Calculated properties

At the r2SCAN on r2SCAN+rVV10 geometries level, a surface Ga atom (bonded to 3 O, and to O of the adsorbate; 0.1 Å below the adsorbate-free surface's top heavy atom) beside reacted hexafluoroacetylacetone (enol) (split into C5HF6O2 (on Ga and O) and H (on O)) on pristine (010) facet of β-phase Ga2O3 (adsorption density 0.73 nm⁻²) (remark: the surface is metastable, as it has a lower form; other products may be lower) shows a ground-state QTAIM charge of Ga of 1.93 e and a QTAIM charge of Ga in the presence of the core hole, including the hole's charge of 2.33 e.